Calculated properties

DFT-PBEsol run on tetragonal K2GeI4 [I4/mmm] finished: theoretical band gap = 0.79 eV
HLE17 run on cubic ReKF6 [Fm-3m] finished: spin polarisation near the Fermi level = 100 %, largest spin moment on one atom = 1.658 μB